DFT results

| Formula | Symmetry | Case | Method | Remark | Result | measured |
|---|---|---|---|---|---|---|
| VLi₈O₆ | #148 | +2.25% biaxial strain parallel to (0001), zero out-of-plane strain | GGA-PBEsol | - | largest local spin magnetic moment μ_spin 0.812 μB; strain energy E_s 6.482 meV per atom; mean biaxial stress (tension positive) 5.479 GPa | - |
| 4H-silicon carbide | #186 | at 5 GPa | GGA-PBEsol | - | lowest optical phonon frequency at Γ (imaginary shown as negative) 188.7 cm^-1 | - |
| Pt₃TiSi₃Ge | #6 | - | PET-MAD-S 1.6 (machine-learned potential) | - | ΔH_f -0.56 eV atom⁻¹ | - |
| Ti₂SnZrPb₂Sr₂O₁₂ | #107 | -3% isotropic strain within the (110) plane | GGA-PBEsol | doubtful | conduction-band effective mass 0.70 m_e | - |
| Al₂GaB₃N₆ | #187 | - | rVV10 | - | conduction-band effective mass 0.81 m_e | - |
| SiIn | #119 | at 1.5 GPa | GGA-PBE | - | DOS within ~0.2 eV of E_F 0.461 states/eV per atom; avg. Fermi velocity v_F 10.46 10⁵ m/s | - |
| CoRu | #166 | - | r²SCAN | not the ground state; doubtful | volume 12.7 Å^3/atom | - |
| V | Im-3m | - | MACE-MPA-0 (machine-learned potential) | - | Voigt–Reuss–Hill shear modulus 20.26 GPa; Hill-averaged Young's modulus 58.63 GPa; elastic constant C11 270.4 GPa; elastic constant C12 142.3 GPa; elastic constant C44 6.91 GPa; Poisson's ratio (Hill) 0.447 | shear modulus = 47 GPa (300 K), Young's modulus = 130 GPa (bcc), C11 = 229 GPa (single crystal, 300 K), C12 = 119 GPa (cubic, single crystal, 293 K), C44 = 43.2 GPa (cubic, single crystal, 300 K), Poisson's ratio = 0.365 (isotropic) |